According to DFT (r2SCAN), a Ru$_{Co}$ center (site 2 of 4) in hexagonal Rh$_{3}$Co$_{7}$ (No. 187) (4.76% Ru-doped) has a density of electronic states g(E) within roughly 0.4 eV on either side of the Fermi level of 0.852 states/eV per atom, a degree of spin polarisation around E$_{F}$ of -48.48 %, a net spin magnetic moment per cell of 43.94 μ_B and a maximum local spin moment of 2.043 μ_B. At the DFT (r2SCAN) level, a neutral Sb-on-Ni antisite in Ni3Sb (Pm-3n) (32-atom cell) shows a mean outward displacement of first-shell atoms from the defect site of 0.060 angstrom and a maximum displacement of a host atom from its unrelaxed position of 0.689 angstrom. According to r2SCAN+SOC, Ruddlesden–Popper NaPrTiO$_{4}$ (1 0 0) (3.7 Å thick film) has an ionization potential of 3.21 eV. At the r2SCAN+SOC level, an Y$_{Hf}$ center (4-fold site) in trigonal Hf$_{6}$PdAs$_{2}$ (No. 157) (1 in every 18 substituted) shows a density of electronic states g(E) within roughly 0.4 eV on either side of the Fermi level of 0.571 states/eV per atom. At the rSCAN level, a N$_{P}^{×}$ center in trigonal In$_{4}$N$_{2}$PAs (No. 156) (32-atom supercell, elemental reference states) (remark: doubtful: it includes the strain energy of another functional's geometry) shows a formation enthalpy of 0.42 eV. According to r2SCAN+SOC, the (010) surface of TiTaMo3 (Fmm2) (4.5 Å film) (remark: doubtful: it includes the strain energy of another functional's geometry) has a surface energy per unit area of 2.62 J m-2. At the r2SCAN-L level, Au5Cu4Ga2 (C2/m) (remark: doubtful: it includes the strain energy of another functional's geometry) shows an E$_{form}$ of -0.04 eV/atom. According to DFT (r2SCAN), a Pd$_{Fe}^{×}$ center in tetragonal Fe$_{4}$RhPd$_{4}$ (No. 139) (supercell of 27 atoms) has a mean outward displacement of first-shell atoms from the defect site of 0.023 angstrom and a maximum displacement of a host atom from its unrelaxed position of 0.158 angstrom. At the hybrid DFT (HSE06) level, triclinic AuCoF$_{6}$ (No. 2) shows a theoretical band gap of 2.97 eV. At the SevenNet-l3i5 (machine-learned potential) level, B substituting for C (site 1 of 3) in Y4C5 (Pbam) (1 in 20) shows an energy of substitution of 0.80 eV. According to DFT-PBEsol, a neutral In-on-Zn antisite in AgZn4In (F-43m) (24-atom cell, from the pure elements) (remark: doubtful) has a formation enthalpy of 0.81 eV. According to DFT (r2SCAN), monoclinic Y$_{8}$Zn$_{2}$In (1 1 0) (No. 12) (4.8 Å thick film) has a mean nearest-neighbor separation of 2.954 angstrom, a height difference between the highest and lowest nuclei in the film of 4.065 angstrom and a smallest interatomic separation of 2.835 angstrom. At the hybrid DFT (HSE06) level, tetragonal CaAuBi$_{2}$ (No. 139) shows a density of electronic states g(E) within roughly 0.2 eV on either side of the Fermi level of 0.467 states/eV per atom. According to DFT (r2SCAN), an Ag$_{Pd}$ center (next to 8 Au and 4 Pd) in tetragonal Pd$_{3}$Au$_{4}$Bi (No. 139) (1 in every 15 substituted) has a cell parameter a of 4.104 angstrom, a unit-cell parameter c of 16.89 angstrom, an average distance from the dopant site to its 12 nearest neighbors of 2.868 angstrom and a relative change in volume per atom of 0.393 %. According to PET-OMat-S (machine-learned potential), a Na$_{Pt}$ center (site 1 of 3) in tetragonal platinum(II) sulfide (PtS) (No. 84) (1 in every 16 substituted) has an energy of substitution of 0.12 eV. According to DFT (r2SCAN), a N$_{S}$ center (site 2 of 4) in triclinic MnSb$_{2}$S$_{4}$ (No. 2) (1 in every 16 substituted) (remark: not the ground state; doubtful: it includes the strain energy of another functional's geometry) has an energy of substitution of 2.00 eV. At the hybrid DFT (HSE06) level, monoclinic MgGaAs (0 0 1) (No. 5) (15.0 Å thick film) shows a WF of 3.33 eV. According to DFT-PBEsol, AgMnBr3 (C2/m) has an electron effective mass of 1.37 m0. According to hybrid DFT (HSE06), a V$_{In}^{×}$ center (site 3 of 3) in trigonal Sc$_{2}$In$_{3}$Ga$_{3}$N$_{8}$ (No. 156) (supercell of 48 atoms) has a theoretical largest eigenvalue gap in the neighborhood of the Fermi level of 0.712 eV, a theoretical E$_{LUMO}$ − E$_{HOMO}$ of 0.712 eV, a net spin magnetic moment per cell of 3 μ_B and a maximum local spin moment of 0.752 μ_B. At the hybrid DFT (HSE06) level, orthorhombic In$_{5}$PAs$_{3}$Sb (0 1 0) (No. 44) (8.7 Å thick film) (remark: doubtful: it includes the strain energy of another functional's geometry) shows a surface energy per unit area of 0.50 J m-2. According to DFT (r2SCAN), a (100) film of HgZnSe2 (about 11 Å thick ({10-10} on the underlying hexagonal axes)) has a theoretical E$_{g}$^dir of 1.224 eV. At the v2-sregTM level, Co2Pt2Ni3 (C2/m) shows a density of electronic states g(E) within roughly 0.4 eV on either side of the Fermi level of 1.104 states/eV per atom, a degree of spin polarisation around E$_{F}$ of -67.90 % and a maximum local spin moment of 1.848 μ_B. According to hybrid DFT (HSE06), a Ta$_{Al}^{×}$ center in tetragonal YTaAl (No. 129) (supercell of 24 atoms) has a density of electronic states g(E) within roughly 0.4 eV on either side of the Fermi level of 0.667 states/eV per atom. According to r2SCAN+SOC, a V$_{Zn}^{×}$ center (site 3 of 3) in orthorhombic LaZn$_{4}$ (No. 63) (supercell of 30 atoms) has a density of electronic states g(E) within roughly 0.4 eV on either side of the Fermi level of 0.593 states/eV per atom.